{"formula": "orthorhombic CsCNS", "sg": "Pnma", "case": "(100) face, 8.2 Å film", "xc": "r²SCAN", "surface energy γ [J m⁻²]": 0.13}
{"formula": "hexagonal NiFe", "sg": "P-6m2", "case": "(11-20) face, 7.4 Å film", "xc": "r²SCAN", "density of states within about 0.2 eV of the Fermi energy [states/eV per atom]": 0.765, "maximum site-projected spin moment [Bohr magnetons]": 3.138}
{"formula": "monoclinic Si5C3Ge2", "sg": "C2", "case": "(100) face, 15.3 Å film", "xc": "GGA-PBEsol", "conduction band minimum below the vacuum level [eV]": 4.34}
{"formula": "hexagonal cadmium sulphide", "sg": "P6_3/mmc", "xc": "GGA-PBEsol", "theoretical E_gap [eV]": 0.59, "observed": "CdS (P63mc): band gap = 2.4 eV (295 K)"}
{"formula": "tetragonal CdZnC4N4S4", "sg": "I-4", "case": "neutral vacancy on the C sublattice (V(C)), 28-atom cell", "xc": "GGA-PBEsol", "cell spin magnetic moment [Bohr magnetons]": 2, "maximum site-projected spin moment [Bohr magnetons]": 0.745}
{"formula": "orthorhombic GaHfP2F", "sg": "Amm2", "xc": "HSE", "theoretical E_gap [eV]": 0.40}
{"formula": "monoclinic TaWN2", "sg": "Cm", "xc": "PET-OMat-S (machine-learned potential)", "ΔH_f [eV per atom]": -0.45}
{"formula": "InAl2P2As", "sg": "P3m1", "xc": "HSEsol", "theoretical E_g (direct) [eV]": 2.465}
{"formula": "orthorhombic PbCaO2", "sg": "Pmma", "case": "(100) face, 9.8 Å film", "xc": "LAK", "ionisation energy [eV]": 3.55}
{"formula": "trigonal HfZrCN", "sg": "P3m1", "xc": "r²SCAN", "a-axis length [angstrom]": 3.205, "c lattice constant [angstrom]": 5.529}
{"formula": "trigonal HfTi4S5Se5", "sg": "P3m1", "xc": "SCAN", "remark": "doubtful", "density of states within about 0.4 eV of the Fermi energy [states/eV per atom]": 0.176}
{"formula": "trigonal SiGe", "sg": "P-3m1", "case": "B substituting for Si (B(Si)) (next to 4 Si), under -1.2% of biaxial strain in the (0001) plane, 1 in 16", "xc": "GGA-PBEsol", "substitutional energy [eV]": 0.62}
{"formula": "InGaAl2P4", "sg": "R3m", "case": "(11-20) surface, 5.9 Å film", "xc": "GGA-PBEsol", "ionisation energy [eV]": 5.55}
{"formula": "Janus SnSSe", "case": "ultrathin sheet, 2 layers", "xc": "DFT-LDA", "theoretical E_g (direct) [eV]": 1.123}
{"formula": "CsKNa2", "sg": "P4/mmm", "xc": "MACE-MPA-0 (machine-learned potential)", "cell volume per atom [Å³ per atom]": 63.8}
{"formula": "pyrite-type ruthenium diselenide", "xc": "GGA-PBE", "max. Γ phonon freq. (computed cell) [cm-1]": 267.5}